A substitutional Sb impurity at the Te site in Mg2ZnBeTe4 (space group I-4) was studied in the study of a defect (r²SCAN, against HSE06's band edges), where its E_form (mid-gap Fermi level, growth conditions favoring the defect) equals 0.67 eV.

Within RPBE, the (0001) surface plane of Ti2Zn2N (space group P-3m1) (slab: large) is found to have a H adsorption energy (RPBE) of 0.00 eV, a Cl adsorption energy (RPBE) of -1.28 eV and a RPBE adsorption energy of H relative to that of Cl of 1.28 eV.

The (103) surface plane of LiCu5Nb2S8 (space group I-4m2) was studied in r²SCAN (remark: may be polar), where its γ_surf equals 0.56 J/m².

Within r²SCAN, the (10-10) surface plane of Pb3CuSiSe4Br3 (space group P63) is found to have a γ_surf of 0.17 J/m².

CuReO4 (space group P3121) was studied in r²SCAN, where its net magnetic moment μ equals 0.00 μ_B/atom.

Within r²SCAN+rVV10, CuMg2AlTe4 (space group Pc) is found to have a compression modulus of 47 GPa.

AcTe2 (space group P21/c) was studied in r²SCAN+rVV10, where its cell volume per atom equals 34.7 A^3/atom.

Within r²SCAN+rVV10, the (010) surface plane of FeW4(N2)2(N3)22Br (space group P1) is found to have a γ_surf of 0.10 J/m².

Within r²SCAN, Ge5TeSe4 (space group Cm) is found to have a heat of formation of -0.13 eV/atom.

NaLi5Mg2V8B18F2 (space group P3m1) was studied in r²SCAN, where its net magnetic moment μ equals 0.00 μ_B/atom.

The (131) surface plane of Zr3SiN (space group Cmcm) was studied in r²SCAN, where its γ_surf equals 2.01 J/m².

Within r²SCAN+rVV10, BaZn3S4 (space group P3121) is found to have a compression modulus of 62 GPa.

Within r²SCAN, Fe6AlGe (space group P-6m2) is found to have a calculated band gap E_g of 0.00 eV.

Sr3GeO5 (space group P4/ncc) was studied in r²SCAN, where its net magnetic moment μ equals 0.00 μ_B/atom.

KGdH4 (space group Pnma) was studied in r²SCAN, where its max. atomic moment equals 6.85 μB, its magnetic polarization J equals 0.00 T and its energy gain of the FM state over the most stable alternative spin configuration equals -5.2 meV per magnetic atom.

The (001) surface plane of K4Sc14Se21 (space group C2/m) was studied in r²SCAN, where its γ_surf equals 0.26 J/m².

BaYS2 (space group R-3m) was studied in r²SCAN, where its cell volume per atom equals 25.9 A^3/atom.

MgZr4C2N3 (space group Immm) was studied in r²SCAN, where its cell volume per atom equals 12.2 A^3/atom.

KBeAlTe3 (space group C2/c) was studied in HSE06, where its calculated band gap E_g equals 2.89 eV.

monoclinic Cu2SiS3 (space group Cc) was studied in r²SCAN, where its heat of formation equals -0.55 eV/atom.

Within r²SCAN, MgZnTa2Nb2O12 (space group Cm) is found to have a heat of formation of -2.87 eV/atom.

NaLa6Hf10Se6S20 (space group C2/m) was studied in r²SCAN, where its net magnetic moment μ equals 0.00 μ_B/atom.

CuCd2GaTe4 (space group I-42m) was studied in the study of doping limits (r²SCAN, against HSE06's band edges), where its n-type doping limit below the CBM equals 0.37 eV and its p-type Fermi-level pinning energy above the valence-band maximum equals 0.23 eV.

The (001) surface of TcGaGe (space group Cmcm) was studied in r²SCAN (remark: on (001), next to Tc), where its r²SCAN barrier height ΔE‡ for dissociating adsorbed H2 equals 0.04 eV, its r2SCAN transition-state energy for H2 dissociation equals -0.84 eV and its adsorption energy ΔE_ads of H2 dissociated into neighboring fragments, calculated with r2SCAN equals -0.93 eV.

Within r²SCAN, Sc3Zr7W2N12 (space group C2/m) is found to have a compression modulus of 263 GPa.

Within HSEsol, Li4Sr2CaSi2N6 (space group C2/m) is found to have a heat of formation of -1.06 eV/atom.

Within r²SCAN+rVV10, the (112) surface plane of KCuSnTe2 (space group Pnma) (remark: perhaps lowered by a distortion) is found to have a γ_surf of 0.29 J/m².

Within r²SCAN, the (001) surface plane of Ni5GaTe2 (space group I4/mmm) is found to have a γ_surf of 0.06 J/m².

Within r²SCAN+U, CuNbO3 (space group R3c) is found to have a crystal density of 6.08 g/cm3 and an energy relative to competing phases of 53 meV atom⁻¹.

Within the study of a defect (r²SCAN, against HSE06's band edges), Cu at an interstitial site in Tm2YSiO5N (space group Cmc21) is found to have an E_form (mid-gap Fermi level, growth conditions favoring the defect) of 3.73 eV and a copper interstitial defect formation energy relative to the pure element, with the Fermi level at midgap of 3.73 eV.

UZr3C4 (space group P2/c) was studied in r²SCAN, where its crystal density equals 8.51 g/cm3, its energy relative to competing phases equals -1 meV atom⁻¹, its E_coh equals 7.46 eV/atom and its D(E_F) equals 0.42 per eV per atom.

Within r²SCAN, La2BN3 (space group P21/c) is found to have a shear modulus of 30 GPa and an elastic modulus of 83 GPa.